First-principles data

Compound, Symmetry, Theory, Lowest optical phonon at the zone centre (negative if imaginary) [cm⁻¹]
MgNa2SnSSe3, Cm, PET-OMat-S (machine-learned potential), 55.44